At the DFT (PBE) level, tetragonal ordered Cd$_{0.2}$Hg$_{0.8}$Te (space group I$\bar{4}$m2) (-0.75% isotropic strain within the (100) plane) shows a volume of 36 Å³/atom.
At the DFT (r2SCAN) level, monoclinic ordered Ba$_{0.5}$Ca$_{0.5}$TiO$_3$ (space group Cm) shows a calculated band gap of 2.5 eV.
At the PBE+D3(BJ) level, trigonal ordered SnBr$_{0.5}$I$_{1.5}$ (space group P3m1) (remark: without LO-TO splitting) shows a highest zone-center phonon of 153 cm-1.
According to PBE+D3, rhombohedral InAlO$_3$ (space group R3c) (+3% isotropic strain within the (11$\bar{2}$0) plane) has an energy relative to the unstrained cell of 16.66 meV/atom and a mean in-plane stress, positive in tension of 8.406 GPa.